First-principles data

Sc6GeAs2Te3 (space group P-1), neutral Ge-on-Sc antisite (next to 3 As and 3 Te), 36-atom cell, from the pure elements by r²SCAN -> energy of formation 3.28 eV